Calculated properties

We ran optB88-vdW//r2SCAN+rVV10 on the reaction Mo(cht)(CO)3 → Mo(cht)(CO)3* (between the inhibitors; Mo(cht)(CO)3 = tricarbonyl(cycloheptatriene)molybdenum) at a full inhibitor layer of ethanol (bound by EtOH → C2H5O* + ½ H2; 5.9 per nm²), less one molecule per cell, on clean molybdenum (110) surface (1.54 nm² periodic slab model) (remark: not checked against measurements; the inhibitors move aside, over an unknown barrier; the reference layer relaxed to a lower form) and found that its energy change of reaction from isolated reactants to adsorbed products is -3.46 eV.
We ran HISS on substitutional N at the O site in low-density amorphous InGaZnO$_{4}$ (ρ = 5.53 g/cm³) (at an O site originally bonded to Ga at 1.88 Å, Zn at 1.99 Å, Ga at 2.02 Å, In at 2.31 Å, Fermi level at the conduction band minimum, against ½N2 and ½O2) (remark: a learned potential made the glass; not checked against measurements, and a related check on crystals missed; a single hole may be bound too weakly; one site in one model) and found that its E^f (q = 0) is 5.04 eV.
When the dissociation of adsorbed SiF$_{2}$ into adsorbed SiF and F on Ni/Si-terminated NiSi(010) (b < a < c setting) is calculated with optB88-vdW//rev-vdW-DF2 (remark: the same calculation in rev-vdW-DF2 missed its lab check), the intrinsic activation energy of the surface step, from the adsorbed reactant is 0.24 eV and the transition-state energy referenced to the vapor-phase reactant is -1.91 eV.
We ran transition-state theory on HSE06-D3(BJ)//r2SCAN+rVV10 on the reaction Be (adatom) + Ga (top layer) → Be (top layer) + Ga (adatom) (an adatom's exchange into the top layer) on adsorbate-free GaN(10$\bar{1}$0) (1.32 nm² simulation cell) (remark: not checked against measurements) and found that its log10 of the rate constant in s⁻¹ at 700 °C is 10.6, its log10 of the rate constant in s⁻¹ at 900 °C is 11.0 and its log10 of the rate constant in s⁻¹ at 1100 °C is 11.3.
When a shorted capacitor of wurtzite AlN (0001) between Al-ended NiAl(001) electrodes (8 cation planes thick, CsCl-type NiAl strained to fit the film, abrupt single-domain model, planes counted from the interface that the polarization points away from) is calculated with r2SCAN+rVV10 (remark: not checked against measurements; the electrode is strained by up to 6.0%), the cation–anion polar displacement along the film normal in cation plane 7 is 0.60 Å and the cation–anion polar displacement along the film normal in cation plane 8 is 0.63 Å.
When an O atom (bonded to 1 Si at 1.62 Å and 2 Hf at 2.06 to 2.32 Å; 3.3 Å from the defect's centre; at the interface) at an O vacancy (charge -2; 0.2 Å into the monoclinic HfO2 from the interface) in a stack of monoclinic HfO2(001) on amorphous SiO2 is calculated with DFT-HSE06 (remark: one small model of the interface), the ground-state intrinsic atomic orbital (IAO) charge on the oxygen atom is -0.87 e.
When H$_{2}$ on Cl-terminated Si$_{0.5}$Ge$_{0.5}$(100)-(2×1), with one Cl per dimer atom (molecular adsorbate, areal density 0.82 nm⁻²) is calculated with rev-vdW-DF2//r2SCAN+rVV10 (remark: not checked against measurements; one random arrangement of the alloy), the adsorbate binding energy E$_{b}$ (more negative = stronger binding) is -0.04 eV.
When BC adsorbed on Ru(0001) is calculated with rev-vdW-DF2, the Bader net charge Q$_{ads}$ is -0.64 e, the adsorption-induced work function change at a coverage of one adsorbate per 1.02 nm² is 0.07 eV and the wavenumber of the stiffest harmonic adsorbate mode is 1019 cm^-1.
When an O atom (bonded to 1 In, 1 Ga and 2 Zn; to 2 Ga and 1 Zn without the defect; 3.82 Å from the defect) at interstitial H (charge -1; as a hydroxyl; nearest metals Ga at 2.4 Å, In at 2.7 Å, In at 2.8 Å, Ga at 3.1 Å and Zn at 3.4 Å) in In-Ga-Zn oxide (amorphous, 1:3:2 metal atomic ratio) is calculated with LAK on r2SCAN geometries (remark: such values missed their lab check; a learned potential made the glass; metals trap two of the electrons, and in HSE06 such forms are almost never as stable as charge +1), the C_Q(¹⁷O) is 1.82 MHz.
We ran DFT-r2SCAN on an O atom (neighbours Zn at 1.94 Å (which has 5 O), In at 2.04 Å (6 O), In at 2.18 Å (4 O); 3.98 Å from the defect) at an O vacancy (charge 0; the missing O was bonded to 2 In, 1 Ga and 1 Zn; nearest metals Ga at 1.6 Å, In at 1.8 Å, Zn at 2.3 Å, In at 2.7 Å and In at 3.5 Å) in In-Ga-Zn oxide (amorphous, 5:1:6 metal atomic ratio) (remark: such values missed their lab check; a learned potential made the glass) and found that its C_Q(¹⁷O) is 3.76 MHz and its η$_{Q}$ is 0.68.
When the reaction SiH3Cl(g) → SiH3* + Cl* (dissociative adsorption) at two neighbouring top atoms (bare Si and bare Si) on Si(111) with H termination away from the reaction site (1.15 nm² simulation cell) is calculated with rev-vdW-DF2//r2SCAN+rVV10 (remark: not checked against measurements), the pre-reaction adsorption energy, negative when bound is -0.30 eV and the ΔE$_{rxn}$ from the separated reactants to the product is -2.65 eV.
We ran r2SCAN+rVV10 on CO$_{2}$ on am-HfO$_{2}$ with a surface OH concentration of 6.7×10¹⁴ cm⁻² (molecular adsorbate, areal density 0.84 nm⁻²) (remark: not checked against measurements; one small patch, and a learned potential made the glass; at best metastable, as a reacted form is lower in r2SCAN+rVV10) and found that its adsorbate binding energy E$_{b}$ (more negative = stronger binding) is -0.49 eV.
When the reaction Si-H + H2 → Si-H + H2 of one molecule with one Si-H bond in hydrogenated amorphous SiCN with 39 atomic percent hydrogen (simulated as Si$_{36}$N$_{22}$C$_{28}$H$_{54}$) (at one 1.5 Å bond picked as typical, with the attacked Si bonded to 1 H, 1 N and 2 C, and the leaving H to 1 Si, with the molecule beside it, before it reacts) is calculated with r2SCAN+rVV10 (remark: the glass is a bond-switching model), the distance between the attacked Si and the leaving H is 1.50 Å, the internuclear distance r between the target silicon and the molecule's hydrogen atom that attacks it is 3.93 Å, the H–H separation between the attacking and transferring atoms of the molecule is 0.75 Å and the H(leaving)–H(transferred) distance is 2.63 Å.
We ran DFT-r2SCAN on an O atom (bonded to 3 In and 1 Ga; to 2 In and 1 Ga without the defect; 3.09 Å from the defect) at an O vacancy holding two H (charge +2; as one H on metal and a hydroxyl; the missing O was bonded to 1 In and 2 Ga; nearest metals In at 2.0 Å, Ga at 2.2 Å, Ga at 2.2 Å, Ga at 3.2 Å and In at 3.3 Å) in amorphous In-Ga mixed oxide with a molar In-to-Ga ratio of 1:1 (remark: such values missed their lab check; a learned potential made the glass; the structure isn't a minimum in HSE06) and found that its C_Q(¹⁷O) is 2.31 MHz and its η$_{Q}$ is 0.28.
When the reaction MoF2* → MoF* + F* on Si-terminated hexagonal MoSi2(10-11) is calculated with RPBE//rev-vdW-DF2 (remark: the saddle has no imaginary mode on a rigid slab; the surface itself rearranges; the saddle is mainly another motion than the bond's breaking), the intrinsic activation energy of the surface step, from the adsorbed reactant is 0.40 eV.
We ran LAK on r2SCAN geometries on an In atom (neighbours O at 2.05, 2.12, 2.12, 2.15, 2.19 and 2.61 Å; nearest metal Zn at 3.12 Å; 4.78 Å from the defect) at an O vacancy (charge +1; the missing O was bonded to 2 In and 1 Zn; nearest metals In at 2.0 Å, Zn at 2.1 Å, In at 2.2 Å, Ga at 3.5 Å and In at 3.5 Å) in In-Ga-Zn oxide (amorphous, 4:2:3 metal atomic ratio) (remark: not checked against measurements; a learned potential made the glass; it may ionize in a larger cell; the isotropic part lacks core polarization; this form is never the stable one in HSE06) and found that its isotropic ¹¹⁵In HFCC is 69.6 MHz, its A$_{min}$(¹¹⁵In) (hyperfine principal value of smallest magnitude) is 68.0 MHz, its ¹¹⁵In hyperfine coupling tensor principal component (intermediate in magnitude) is 68.1 MHz and its ¹¹⁵In hyperfine coupling tensor principal component (largest in magnitude) is 72.6 MHz.
We ran HSE06 ΔSCF on a Ge atom (bonded to 2 O at 1.85 to 1.96 Å and 3 Ge at 2.49 to 2.66 Å; 0.3 Å into the Ge from the interface) in a stack of Al2O3 on Ge(001) (remark: atoms' shifts narrowly missed their lab check; one small model of the interface) and found that its Ge 2p core-electron binding energy shift (ΔCEBE), with the average inside the germanium set to zero is 0.61 eV.
We ran PBEsol on r2SCAN geometries on the coherent twin boundary on (111) in carbon (C) (No. 227) (n = 10×10²⁰ cm⁻³) (remark: not checked against measurements) and found that its fault energy per unit area is 132 mJ/m².
When polar orthorhombic (Pca21) ZrO2 with Ga on 3.12% of the cation sites, Sc on 3.12% of the cation sites and compensating vacancies on 1.56% of the O sites (stress-free, one quasi-random Zr30GaScO63 cell, uniform polarization reversal through the tetragonal structure) is calculated with DFT (LDA) (remark: not checked against measurements), the polarisation switching barrier is 38.5 meV per formula unit, the ΔE between final and initial polarization states, E$_{final}$ − E$_{initial}$, with dopants kept on their original sites is 32.6 meV per formula unit and the P$_{s}$ along c (ΔP/2) is 49.5 μC/cm².
We ran r2SCAN+rVV10 on cubic zinc-blende Al$_{0.75}$Sc$_{0.25}$N with 2.08% of the cations substituted by B (cell and ions relaxed to zero stress, single Al$_{35}$Sc$_{12}$BN$_{48}$ SQS cell) (remark: not checked against measurements) and found that its energy above the wurtzite phase is 96.7 meV per formula unit.
We ran BEEF-vdW on rescaled rev-vdW-DF2 geometries on substitutional Pt at a top-layer Si site of the Si-terminated C54-TiSi$_{2}$(111) surface (c > b > a cell setting) (remark: the same calculation in rev-vdW-DF2 missed its lab check on pure metals; the clean surface is partly reconstructed; metastable, as the impurity lies lower away from the site) and found that its Pt_Si defect formation energy with chemical potentials from solid Pt and solid Si is 0.15 eV and its ΔE$_{seg}$ (this site minus the equivalent site at 4.4 Å depth) is -0.28 eV.
We ran LDA on r2SCAN+rVV10 geometries on a wurtzite-phase ZnO(0001) layer between two palladium (111) contacts held at the same potential (single-domain film of 8 cation layers, abrupt interfaces, fcc-Pd coherently strained to the film) (remark: not checked against measurements; sensitive to spin; a band edge is near the Fermi level in r2SCAN+rVV10, so carriers may spill into the film) and found that its out-of-plane internal field E$_{int}$ in the film (positive if parallel to the polarization) is 0.9 MV/cm.
We ran scalar-relativistic MP2 on an isolated K⁰–Sn⁰ atom pair (lowest state found, classical two-body scattering using the repulsive portion of V(R), COM collision energy) (remark: not checked against measurements) and found that its transport cross section at 100 eV is 4.69 Å², its transport cross section at 300 eV is 2.73 Å², its transport cross section at 1000 eV is 1.41 Å² and its transport cross section at 3000 eV is 0.693 Å².
When gaseous SbCl(SMe) (name: chloro(methanethiolato)antimony) is calculated with ωB97M-V//ωB97X-D3(BJ) (remark: not checked against measurements), the adiabatic ionization energy is 7.50 eV.
We ran optB88-vdW//rev-vdW-DF2 on adsorbed layer of Br atoms on Si-terminated Mo$_{3}$Si(110) (periodic surface cell of 1.35 square nanometres) (remark: not checked against measurements; the surface itself rearranges) and found that its average formation energy per adsorbate at a coverage of 10.3 nm⁻², relative to gas-phase Br$_{2}$ is -1.24 eV.
We ran rev-vdW-DF2 on CH$_{3}$CH(CH$_{3}$)NH$_{2}$(ads) → CH$_{3}$CH(CH$_{3}$)NH(ads) + H(ads) on Al-terminated θ-phase CuAl$_{2}$(001) (remark: not checked against measurements) and found that its surface reaction energy ΔE, each adsorbate in its own cell is -0.38 eV.
We ran r2SCAN ΔSCF on r2SCAN+rVV10 geometries on a Mo atom (bonded to 6 C) of intact adsorbed Mo(CO)6 on adsorbate-free W(110) (at a coverage of 0.88/nm²) (remark: its lab check passed, but had no case like this; its calibration, in a metal, may not carry over; at best metastable, as a reacted form is lower; less sure for a transition metal in a compound) and found that its Mo 3d5/2 BE (vs. E$_{F}$, one-point calibration to experiment) is 227.89 eV.
We ran r2SCAN+rVV10 on the reaction Ru(tmm)(CO)3 → Ru(tmm)(CO)2* + CO (Ru(tmm)(CO)3 = tricarbonyl(trimethylenemethane)ruthenium) at a full inhibitor layer of 2,2,6,6-tetramethyl-3,5-heptanedione (enol) (bound by Hthd + NH2* → C11H19O2* + NH3; 1.7 per nm²), less one molecule per cell, on amorphous Si$_{3}$N$_{4}$ surface with 4.3 NH$_{2}$ nm⁻² and 4.3 NH nm⁻² (1.16 nm² periodic slab model) (remark: one patch of a glass that a learned potential made; the reference layer relaxed to a lower form; the slab has a lower form) and found that its net Bader charge of the reacting N atom at the TS is -1.55 e, its net Bader charge of the reacting Ru atom at the TS is 0.85 e and its net Bader charge of the reacting C atom at the TS is 1.17 e.
We ran ωB97X-D3(BJ) on gaseous n-C3F7OCF=CF2⁻ (doublet, anion of: perfluoro(propyl vinyl ether)) and found that its lowest net atomic charge on F from Hirshfeld population analysis is -0.16 e, its maximum Hirshfeld partial charge among the F atoms is -0.06 e, its lowest net atomic charge on C from Hirshfeld population analysis is -0.15 e, its maximum Hirshfeld partial charge among the C atoms is 0.19 e, its Hirshfeld partial charge on oxygen is -0.18 e and its lowest Hirshfeld spin population on a single F atom is 0.00.
We ran ωB97M-V/SMD//B3LYP-D4 on H$_{2}$SO$_{4}$-mediated Si–N bond cleavage in the SiF$_{3}$-NHSiH$_{3}$ cluster model of SiN_x in water (1 M pre-complexed etchant, +3 explicit H2O, associative route) (remark: this method missed its lab check) and found that its relative electronic energy of the pre-reactive complex (separated reactants set to zero) is -28.9 kJ/mol, its E$_{el}$(TS1, Si-O formation) − E$_{el}$(separated reactants) is -26.2 kJ/mol, its electronic energy ΔE of the first intermediate (an adduct) with the separated reactants as zero is -35.6 kJ/mol, its electronic energy of TS2 (H transfer) relative to the separated reactants is -24.9 kJ/mol, its E$_{el}$(INT2, adduct) − E$_{el}$(separated reactants) is -70.2 kJ/mol and its E$_{el}$(product complex) − E$_{el}$(separated reactants) is -103.4 kJ/mol.
We ran HSE06 ΔSCF on r2SCAN+rVV10 geometries on an Al atom (in C4H10Al; bonded to 2 C, and to O of the surface) of reacted AlEt3 (split into C4H10Al (on O) and C2H5 (on Si)) on amorphous SiO$_{2}$ surface with OH at an areal density of 4.1 nm⁻² (at a coverage of 0.69/nm²) (remark: not checked against measurements; one small patch, and a learned potential made the glass; the surface is metastable, as it has a lower form; other products may be lower) and found that its Al 2p3/2 binding energy shift with respect to Al bound to 3 C in gas-phase triethylaluminum is 0.42 eV.
We ran DFT-r2SCAN on an O atom (neighbours Zn at 1.94 Å (which has 4 O), In at 2.05 Å (4 O), In at 2.15 Å (6 O), Zn at 2.42 Å (5 O); 2.96 Å from the defect) at an O vacancy (charge +1; the missing O was bonded to 3 In; nearest metals In at 2.2 Å, In at 2.2 Å, In at 2.4 Å, Zn at 3.2 Å and Zn at 3.4 Å) in amorphous In-Zn oxide (In:Zn = 1:1) (remark: not checked against measurements; a learned potential made the glass; it may ionize in a larger cell; this form is never the stable one in HSE06) and found that its ¹⁷O isotropic hfcc is -56.1 MHz, its smallest-magnitude ¹⁷O A-tensor principal component is -47.3 MHz, its oxygen-17 principal hyperfine parameter A of intermediate magnitude is -47.5 MHz and its ¹⁷O hyperfine coupling A$_{zz}$ (largest-magnitude principal value) is -73.4 MHz.